[DFT-PBEsol] β-phase Si₃N₄ (0001) surface with areal densities of 6.0 NH₂/nm² and 6.0 NH/nm², band of the antisymmetric Si-N stretch of NH bonded to two Si (mixed with the bend of NH bonded to two Si; one mode per cell) at the reacting site before the step N-H* + MoF6 → N-MoF5* + HF, 1.5 nm² cell (remark: not checked against measurements; less sure, as it couples to atoms that were held): infrared intensity per cell for polarization perpendicular to the surface = 3.5 km/mol